Simulation summary

Task: estimate the r2SCAN result for YVO4 in I41/amd.
Answer: highest polar longitudinal frequency 968 cm-1